[r²SCAN] Hf3Au2Al (space group Fd-3m), Ag on the Au site (Ag_Au), substituted fraction x = 1/8: ΔE_sub = 1.0 eV
[r²SCAN] Ta3Nb4 (space group I4/mmm), Zr on the Ta site (Zr_Ta) (site 1 of 2), substituted fraction x = 1/15: ΔE_sub = 0.4 eV